| Crystal | Case | Method | Remark | Log10 of the lowest-barrier hop's rate per second (charge 0, from two H on metals to one H on metal and a hydroxyl, at 100 °C) | Log10 of the lowest-barrier hop's rate per second (charge 0, from two H on metals to one H on metal and a hydroxyl, at 250 °C) | Log10 of the lowest-barrier hop's rate per second (charge 0, from two H on metals to one H on metal and a hydroxyl, at 400 °C) |
|---|---|---|---|---|---|---|
| O vacancy containing two H atoms in an a-InGaZnO4 model cooled at 270 K/ps | avg. over sites | DD-PBE0 + transition-state theory with r2SCAN prefactors | a learned potential made the glass; not checked against measurements; in r2SCAN it would probably ionise first at some sites | -3.1 | 1.6 | 4.3 |